With LAK on r²SCAN geometries, we obtain for an O atom (bonded to 2 In, 1 Ga and 1 Zn; to 2 In and 1 Ga without the defect; 3.04 Å from the defect) at interstitial H (charge -1; as a hydroxyl; nearest metals Ga at 2.5 Å, Ga at 2.5 Å, Zn at 2.6 Å, Zn at 3.0 Å and In at 3.3 Å) in InGaZnO$_4$ in the amorphous state (remark: such values missed their lab check; a learned potential made the glass; it may ionize in a larger cell; metals trap two of the electrons, and in HSE06 such forms are almost never as stable as charge +1; includes a lasting rearrangement of the glass) a quadrupole coupling C_Q of ¹⁷O of -3.79 MHz.